Simulation summary

When Ir2Ni2GeSi in P4mm is calculated with DFT-HSE06, the density of electronic states g(E) within roughly 0.2 eV on either side of the Fermi level is 0.610 states/eV per atom, the arithmetic mean of the Voigt and Reuss shear moduli is 60.82 GPa, the isotropic Young's modulus in the Voigt–Reuss–Hill (VRH) scheme is 168.8 GPa, the elastic modulus C11 is 292.3 GPa, the elastic modulus C12 is 240.6 GPa and the elastic modulus C13 is 201.7 GPa.

We ran DFT-HSE06 on SnPb4S3Se2 in I4/mmm and found that its crystallographic density D_x is 7.291 g cm⁻³, its mean NN distance is 2.950 Å, its unit cell dimension a is 4.266 Å, its cell parameter along the c axis is 30.08 Å and its average nearest-neighbor distance at the 2-coordinate Sn site is 2.898 Å.

We ran SevenNet-0 (machine-learned potential) on KLi2AcBi2 in P-3m1 and found that its arithmetic mean of the Voigt and Reuss shear moduli is 11.49 GPa, its isotropic Young's modulus in the Voigt–Reuss–Hill (VRH) scheme is 29.52 GPa, its elastic modulus C11 is 46.55 GPa, its elastic modulus C12 is 18.69 GPa, its elastic modulus C13 is 13.90 GPa and its elastic modulus C33 is 27.97 GPa.

We ran DFT-r2SCAN on In8Al2AsPSb8 in C222 and found that its unit cell dimension a is 6.368 Å, its cell length b is 31.86 Å, its cell parameter along the c axis is 6.368 Å, its crystallographic density D_x is 5.277 g cm⁻³ and its mean NN distance is 2.723 Å.